DFT results

| crystal | symmetry | case | functional | cell volume per atom [Å³/atom] |
|---|---|---|---|---|
| tetragonal Cr2Mn3Al intermetallic | P4/mmm | - | PET-OMat-S (machine-learned potential) | 11.5 |
| monoclinic lanthanum aluminum nickel oxide (La2AlNiO6) | C2/m | - | DFT-HSE06 | 11.1 |
| monoclinic MgAgZn4Al6 intermetallic | C2/m | - | DFT-HSE06 | 16.6 |
| Nowotny–Juza AsLiZn | - | -1% uniaxial deformation along [110] | DFT-PBEsol | 16.8 |